- Cs3AcI6 [R-3]: DFT (PBE) ΔH_f -1.60 eV atom⁻¹
- triclinic Fe2LiO3 [P-1, #2]: HSE06 hybrid DFT total magnetic moment per atom 0.00 μB per atom
- monoclinic FeRbSe2 [C2/c, #15]: r2SCAN+rVV10 ΔH_f -0.93 eV atom⁻¹
- hexagonal Be3N3V [P-6m2, #187]: DFT (PBE) total magnetic moment per atom 0.00 μB per atom
- Ni2ScSbO6 [R3]: DFT (r2SCAN) r2SCAN mean-field band gap underlying one-shot GW 2.73 eV
- spinel LiO4Ti2: r2SCAN+U site magnetic moment (max.) 0.55 μB, volume magnetization μ_0M 0.00 T, unsigned degree of spin polarisation at E_F 0.0 %
- orthorhombic Fe2S3Tl [Cmcm, #63]: r2SCAN meta-GGA ΔH_f -0.59 eV atom⁻¹
- KTi4C2O3 [P63/mmc], element: K: PBEsol, harmonic lowest zone-centre optic phonon wavenumber calculated with PBEsol (negative when imaginary) 46 1/cm, highest zone-centre vibrational frequency in PBEsol neglecting LO–TO splitting 686 1/cm, lowest cell-doubling zone-boundary phonon frequency from PBEsol (imaginary frequencies given as negative) 27 1/cm, GGA-PBEsol frequency of the leading phonon instability (negative, 0 if absent) 0 1/cm, highest phonon frequency calculated with PBEsol 699 1/cm, PBEsol mean phonon frequency ⟨ω⟩ 375 1/cm
- orthorhombic O3PbV [Pnma, #62]: r2SCAN+U ΔH_f -2.01 eV atom⁻¹
- Pd6Sn2As [P-62m]: r2SCAN meta-GGA total magnetic moment per atom 0.00 μB per atom
- cubic C4Ta3V [Pm-3m, #221], spin-paired calculation: r2SCAN meta-GGA modulus of rigidity 229 GPa, tensile modulus 558 GPa
- orthorhombic HgO3Si [Pnma, #62]: r2SCAN meta-GGA ΔH_f -1.93 eV atom⁻¹
- hexagonal H6KRbV2 [P-6m2, #187]: r2SCAN+rVV10 mean atomic volume 14.9 A^3/atom
- monoclinic magnesium selenide [Cm, #8], spin-paired calculation: r2SCAN+rVV10 theoretical bandgap energy 2.55 eV [measured: MgSe (zinc blende, F-43m): band gap 4.05 eV (300 K)]
- orthorhombic NaO4V2 [Cmcm, #63]: r2SCAN meta-GGA site magnetic moment (max.) 1.08 μB, volume magnetization μ_0M 0.00 T, min(E_non-FM) − E_FM -39 meV per magnetic atom
- monoclinic Fr4S5Sb2 [Cm, #8]: r2SCAN+rVV10 mean atomic volume 37.4 A^3/atom